monoclinic Fe₂Ba₂LiN₃ in C2/c, O replacing N (ON) (6-fold site), substitution level 1/12 by PBEsol → a-axis lattice constant 6.730 Å, unit-cell edge length b 11.59 Å, cell parameter along the c axis 6.560 Å, average nearest-neighbor distance at the 2-coordinate dopant site 1.914 Å, change in average atomic volume -0.746 %
rhombohedral Ti₃ZrSe₈ in R3̄m, two-dimensional crystal, 1 monolayer by rVV10 → formation energy -1.02 eV per atom
monoclinic Na₂CN₂ in C2/m, (100) face, d_slab = 7.1 Å by SOGGA → ionization potential 3.87 eV
Ti2PdCu2 in P4/nmm, (110) surface, 6.7 Å film by HSEsol → density of states within about 0.2 eV of the Fermi energy 0.485 states/eV per atom